Calculated properties

Task: estimate the PBEsol + defect scattering theory result for Hf2Si (dihafnium silicide) (I4/mcm) (remark: not checked against measurements; this defect holds the excess only above a site fraction of about 1e-06 at 400 °C).
Answer: residual resistivity per at.% of excess Hf (dilute limit, with Hf on Si's site as the compensating defect) 80.7 μΩ cm

Q: What does transition-state theory on rev-vdW-DF2//r2SCAN+rVV10 give for the reaction [C4H9O3P]H* + Ru(EtCp)2 → [C4H9O3P]Ru(EtCp)* + EtCpH (Ru(EtCp)2 = bis(ethylcyclopentadienyl)ruthenium) at a full inhibitor layer of butylphosphonic acid (bound by BuPO3H2 + OH* → PC4H10O3* + H2O; 5.4 per nm²) on amorphous Al2O3 with 7.2 OH per nm² (1.11 nm² cell, gas at 10 Pa) (remark: not checked against measurements; an unconfirmed saddle; one patch of a glass that a learned potential made; the reference layer relaxed to a lower form; the separated products may be too high; the slab has a lower form; with estimated vibrations)?
A: The log10 of the net rate per site in s⁻¹, ignoring competing reactions (150 °C) is -37.1, the log10 of the net rate per site in s⁻¹, ignoring competing reactions (250 °C) is -30.5 and the log10 of the net rate per site in s⁻¹, ignoring competing reactions (350 °C) is -26.0.

Task: estimate the rev-vdW-DF2 result for the elementary step CHCHCHC* + * → CCHCHC* + H* on Ru(0001) (remark: this method missed its lab check).
Answer: activation barrier from the adsorbed reactant 0.32 eV

Task: estimate the RPBE result for interstitial F in Ni (Fm-3m) (ferromagnetic, most stable site, F next to 4 Ni).
Answer: Bader charge of F -0.69 e, Bader volume of F 7.7 Å³, magnetic moment of F 0.10 μB and change in total magnetic moment from the perfect crystal 0.4 μB

Task: estimate the HSE06 (partly with r2SCAN force constants) + T-matrix and Boltzmann transport result for a Mn_Mg center in MgO (magnesium oxide) (charge +2, 3 unpaired electrons, no free-carrier scattering, 1e20 defects/cm³) (remark: the same calculation in r2SCAN missed its lab check on dopants that give free carriers; the defect's scattering is probably a little low; leaves out scattering by the defect's spin or reorientation).
Answer: lattice thermal conductivity at 300 K (free paths limited by boundaries to 20 nm) 17.0 W/(m K), lattice thermal conductivity at 300 K (free paths limited by boundaries to 100 nm) 27.0 W/(m K) and lattice thermal conductivity at 300 K (free paths limited by boundaries to 1000 nm) 36.7 W/(m K)

Task: estimate the DFT (r2SCAN) result for a Zn atom (bonded to 5 O; 3.62 Å from the defect) at interstitial H (charge -1; as H on metal; nearest metals In at 1.9 Å, In at 1.9 Å, In at 3.1 Å, Zn at 3.1 Å and Zn at 3.2 Å) in indium zinc oxide (amorphous, 1 In per 2 Zn) (remark: not checked against measurements; a learned potential made the glass; usually not the lowest form at this charge; without the cell's charged background, about 0.2 eV higher per unit of positive charge; with the core hole its sign may differ).
Answer: initial-state Zn 1s binding-energy shift (relative to its element's mean in the defect-free film) -0.17 eV and initial-state Zn 1s binding-energy shift (relative to the same atom without the defect) -0.05 eV

Task: estimate the rev-vdW-DF2 result for TiF4 adsorbed on N/Ti-terminated TiN(100) (remark: this method missed its lab check).
Answer: adsorption energy (negative if bound) -3.03 eV and formation energy (against Ti(s), HF(g) and H2(g)) -8.73 eV

Q: What does transition-state theory on rev-vdW-DF2//r2SCAN+rVV10 give for the reaction OH* + BuSH → SBu* + H2O (BuSH = butanethiol) on Si(100)-(2×1) with one Si–OH and one Si–H per dimer and all Si–OH sites along the same edge of the row (1.18 nm² cell, gas at 10 Pa) (remark: this method missed its lab check on sticking probabilities)?
A: The Arrhenius activation energy of the reaction from the adsorbed state (250 °C) is 1.00 eV, the log10 of the rate constant of the reaction from the adsorbed state in s⁻¹ (250 °C) is 2.3, the log10 of the reverse rate constant in s⁻¹ (250 °C) is 3.1 and the log10 of the reaction probability per collision (250 °C) is -10.4.